Crystal	Symmetry	System	Theory	Remark	Result
SnGeS₃	P2₁/c, monoclinic	sheet, 1-layer slab	optB86b-vdW	-	ionization potential 5.79 eV
TaRuCuPt3	R3m	-	HSE03	-	density of states within about 0.4 eV of the Fermi level 0.668 states/eV per atom
K8Na4P2BiSb	Imm2	-	GGA-PBEsol	-	mean distance from Bi to its 3 nearest neighbours 3.151 Å
SrP	P6̄2m, hexagonal	S incorporated on the P sublattice (site 1 of 2), 1 out of 18	HSE06 hybrid DFT	-	substitution energy -0.32 eV
W₂SnS₄Se₂	Cm, monoclinic	sheet, 1-layer slab	HSE06@PBE	-	theoretical band gap 0.98 eV
MnFe₂	Fmmm, orthorhombic	(001)-oriented surface, 17.9-Å-thick slab	r2SCAN meta-GGA	-	magnetic moment 1.86 μB/atom
IrIBr₂	C2, monoclinic	-	rev-vdW-DF2	-	electron effective mass 0.89 m_e
AcScTeO₆	P312, trigonal	(112̄0)-oriented surface, 8.0-Å-thick slab	EV93	-	ionization potential 6.07 eV
MnFeRh₄Al₂	P4/mmm, tetragonal	neutral Rh-site vacancy, 32-site supercell	TM	-	density of states within about 0.4 eV of the Fermi level 0.384 states/eV per atom; spin polarisation near the Fermi level 43.40 %; net spin moment of the cell 33.1 μB; largest spin moment on one atom 3.635 μB
ScTiNi	P6̄2m, hexagonal	Hf incorporated on the Ti sublattice, 1 out of 9	PET-OMat-S (machine-learned potential)	-	substitution energy 0.06 eV
CoNi₄Al₅	C2/m, monoclinic	(110)-oriented surface, 7.6-Å-thick slab	HSE06 hybrid DFT	-	work function 4.52 eV
Ni2VPO7	Cm	neutral V-on-Ni antisite, 33-atom cell	r2SCAN meta-GGA	doubtful	theoretical widest gap near the Fermi level 1.172 eV
Sr₂Cu	I4/mcm, tetragonal	(101)-oriented surface, 12.9-Å-thick slab	HSE06 hybrid DFT	doubtful: it includes the strain energy of another functional's geometry	surface energy 0.37 J/m2
KHgS	C2/m, monoclinic	(001)-oriented surface, 21.3-Å-thick slab	optB88-vdW	doubtful: it includes the strain energy of another functional's geometry	surface energy 0.29 J/m2
Y₂Ni₂Te	P6̄m2, hexagonal	(112̄0)-oriented surface, 8.0-Å-thick slab	MS1	-	density of states within about 0.2 eV of the Fermi level 0.681 states/eV per atom
Ta₂Mo₅	R3̄m, rhombohedral	(0001)-oriented surface, 12.8-Å-thick slab	HSEsol+SOC	-	density of states within about 0.2 eV of the Fermi level 0.447 states/eV per atom
Ag₂In₂SeTe₃	C2, monoclinic	-	AM05	-	formation energy -0.24 eV/atom
Co₃Pt₂NiSi₃	P3m1, trigonal	-	SevenNet-0 (machine-learned potential)	-	volume 13.5 Å³/atom
RbAlS₂	Ama2, orthorhombic	(110)-oriented surface, 10.5-Å-thick slab	HSE12+SOC	-	ionization potential 6.32 eV
TaNbC₂	P1̄, triclinic	neutral H interstitial, 32-atom supercell, referenced to the pure elements	GGA-PBEsol	-	formation energy 1.72 eV
Ba2AgZn4Al3	P-4m2	Li substituting for Ag, 1 in 4	r²SCAN+rVV10	-	density of states within about 0.4 eV of the Fermi level 0.470 states/eV per atom
YNi₂CuGa₄	R3̄m, rhombohedral	(112̄0)-oriented surface, 4.1-Å-thick slab	r2SCAN meta-GGA	-	surface energy 1.29 J/m2
Ca₂Ag₄Al₅	Fmmm, orthorhombic	Sn incorporated on the Al sublattice (site 3 of 3), 1 out of 15	BLYP	doubtful: it includes the strain energy of another functional's geometry	substitution energy 0.69 eV
Ni₈P	I4/mmm, tetragonal	-	WC	doubtful: it includes the strain energy of another functional's geometry	formation energy -0.15 eV/atom